## silicon-I, interstitial nitrogen atom complexed with an interstitial carbon atom, charge 0, spin 1/2, about Cs symmetry, nucleus: Si with 4 Si at 2.32 to 2.36 Å, 3.36 Å from the atom with the most spin, mean of 2 alike
r²SCAN on HSE06 geometries results
Voronoi spin population of the atom: 0.040 electrons

## 4H-silicon carbide, vacancy on the silicon sublattice complexed with a titanium dopant on a silicon site, 4H polytype, charge -3, spin 1/2, on the hexagonal site of Si and the quasi-cubic site of Si, about C1 symmetry, nucleus: C with 3 Si at 1.80 to 1.82 Å, 3.37 Å from the atom with the most spin
PBEsol on HSE06 geometries results
Voronoi spin population of the atom: 0.110 electrons

## α-quartz silica in P3_221, interstitial copper atom, charge +2, spin 1/2, about C1 symmetry, nucleus: Si with 4 O at 1.57 to 1.69 Å, 2.76 Å from the atom with the most spin, the higher in isotropic coupling's size of 2 such
PBEsol on HSE06 geometries results
Voronoi spin population of the atom: -0.001 electrons

## monoclinic hafnia, interstitial fluorine atom complexed with a fluorine dopant on an oxygen site, charge +1, spin 1/2, on the O site with 3 Hf at a mean 2.08 Å, about C1 symmetry, nucleus: Hf with 7 O at 2.04 to 2.24 Å, 4.24 Å from the atom with the most spin
PBEsol on HSE06 geometries results
remark: a lower, rearranged state exists
Voronoi spin population of the atom: 0.007 electrons

## beta-Si3N4 in P63/m, As on N's site, charge -1, spin 1/2, on the N site with 3 Si at a mean 1.74 Å, about C1 symmetry, nucleus: Si with 4 N at 1.73 to 1.76 Å, 3.17 Å from the atom with the most spin
HSE06 results
remark: this charge is never the stable one
Voronoi spin population of the atom: 0.021 electrons
s contribution to the site's PAW-sphere spin magnetisation: 0.009 electrons
p-orbital spin population in the atom's PAW sphere: 0.010 electrons
Nd↑ − Nd↓ in the atom's PAW sphere: 0.001 electrons